Compound & Space group & System & Method & Lattice parameter a [Å] & c-axis length [Å] & Doped-site bond distance d_avg, averaged over the 12 nearest neighbours [Å] & ΔV_atom/V_atom [%] \\
\hline
Mo3B2 & P4/mbm, no. 127 & yttrium substituting for molybdenum (12-fold site), with 16.7% yttrium & r²SCAN & 6.180 & 3.195 & 2.756 & 7.416 \\